- glassy In<sub>2</sub>O<sub>3</sub>, O atom (bonded to 4 In; 3.65 Å from the defect) (the higher in shift of 2 such) at an O vacancy (charge +2; the missing O was bonded to 3 In; nearest metals In at 2.2 Å, In at 2.6 Å, In at 2.7 Å, In at 3.4 Å and In at 3.7 Å): DFT (r2SCAN) (remark: not checked against measurements; a learned potential made the glass; includes a lasting rearrangement of the glass; without the cell's charged background, about 0.2 eV higher per unit of positive charge; with the core hole its sign may differ) O 1s binding energy shift in the initial-state approximation, relative to the O mean in the pristine film 0.68 eV, O 1s binding energy shift in the initial-state approximation, relative to the same atom without the defect 0.11 eV
- amorphous indium zinc oxide with an atomic In:Zn ratio of 1:1, O atom (bonded to 1 In and 3 Zn; 3.05 Å from the defect) at an O vacancy holding one H (charge +1; as H on metal; the missing O was bonded to 1 In and 3 Zn; nearest metals Zn at 1.7 Å, In at 2.2 Å, Zn at 2.4 Å, Zn at 2.5 Å and In at 3.3 Å): DFT (r2SCAN) (remark: not checked against measurements; a learned potential made the glass; without the cell's charged background, about 0.2 eV higher per unit of positive charge; with the core hole its sign may differ) O 1s binding energy shift in the initial-state approximation, relative to the O mean in the pristine film 0.11 eV, O 1s binding energy shift in the initial-state approximation, relative to the same atom without the defect 0.07 eV
- low-density a-InGaZnO<sub>4</sub> (ρ = 5.24 g/cm³), O atom (bonded to 1 In and 2 Ga; 3.76 Å from the defect) at interstitial H (charge -1; as a hydroxyl; nearest metals Zn at 2.4 Å, Zn at 2.4 Å, Ga at 2.6 Å, In at 2.9 Å and In at 3.5 Å): DFT (r2SCAN) (remark: not checked against measurements; a learned potential made the glass; it may ionize in a larger cell; metals trap two of the electrons, and in HSE06 such forms are almost never as stable as charge +1; without the cell's charged background, about 0.2 eV higher per unit of positive charge; with the core hole its sign may differ) O 1s binding energy shift in the initial-state approximation, relative to the O mean in the pristine film 0.23 eV, O 1s binding energy shift in the initial-state approximation, relative to the same atom without the defect -0.01 eV
- amorphous indium gallium oxide with an atomic In:Ga ratio of 1:5, O atom (bonded to 1 In and 2 Ga; 3.33 Å from the defect) at an O vacancy (charge 0; the missing O was bonded to 1 In and 2 Ga; nearest metals In at 1.5 Å, Ga at 1.8 Å, Ga at 2.5 Å, Ga at 3.4 Å and Ga at 3.7 Å): DFT (r2SCAN) (remark: not checked against measurements; a learned potential made the glass; with the core hole its sign may differ) O 1s binding energy shift in the initial-state approximation, relative to the O mean in the pristine film 0.75 eV, O 1s binding energy shift in the initial-state approximation, relative to the same atom without the defect 0.14 eV